1. C (Fd-3m), interstitial Zn, neutral: r2SCAN + T-matrix and Boltzmann transport (remark: this method missed its lab check; rough, as it's largely extrapolated to long waves) lattice thermal conductivity at 300 K (1e21 defects/cm³) 130 W/(m K)